First-principles data

[r2SCAN+D4] sylvanite (AuAgTe4): calculated electronic gap between occupied and empty levels = 0.000 eV
[HSE06] S1 Se1 Te2 W2 [P3m1, trigonal], As_S, 1 of 4 replaced: calculated electronic gap between occupied and empty levels = 0.000 eV
[PBE] rhombohedral graphite (C) [R-3m], Si substituting for C, 1 in 32 (remark: doubtful: the k-points may have missed a band edge, or a crossing of bands): calculated electronic gap between occupied and empty levels = 0.163 eV
[PBEsol] In3GaAs4 [P1], neutral As-on-In antisite (site 1 of 3), 32-atom cell: calculated electronic gap between occupied and empty levels = 0.000 eV
[LDA] Ge5 Si4 Sn3 [P3m1, trigonal]: calculated electronic gap between occupied and empty levels = 0.000 eV
[PBEsol] Ge7 Si4 Sn1 [P3m1, trigonal], P_Si (site 4 of 4), 1 of 12 replaced: calculated electronic gap between occupied and empty levels = 0.000 eV
[mBJ] delafossite CuRhO2 [R-3m], Ni substituting for Cu, 1 in 7: calculated electronic gap between occupied and empty levels = 0.598 eV
[PBEsol0] Fe1 O3 Sc1 [R32, rhombohedral], neutral V_O (next to 2 Fe and 2 Sc), supercell size: 40 atoms: calculated electronic gap between occupied and empty levels = 2.143 eV, total spin moment ms of the cell = 0.000 Bohr magnetons, largest local spin magnetic moment μ_spin = 3.953 Bohr magnetons
[rSCAN] Pb2SnSe3 [P2/m], neutral H interstitial, 24-atom cell: calculated electronic gap between occupied and empty levels = 0.000 eV
[LDA] Ga1 In4 P5 [Cm, monoclinic], neutral Ga_P (site 2 of 5), supercell size: 30 atoms: calculated electronic gap between occupied and empty levels = 0.000 eV
[HSE06] Mo1 S4 W1 [P-3m1, trigonal], Bi_Mo, 1 of 8 replaced (remark: doubtful: the step to a band edge, which was taken from another method's bands, may not hold here): calculated electronic gap between occupied and empty levels = 0.000 eV
[r2SCAN] Ni1 Ru1 Si2 [P2_1, monoclinic], neutral Si_Ni, supercell size: 32 atoms: calculated electronic gap between occupied and empty levels = 0.000 eV